Computed values

compound & symmetry & method & energy of formation [eV/atom] \\
\hline
orthorhombic Ag3SCl2 & Immm, no. 71 & PBEsol & -0.25 \\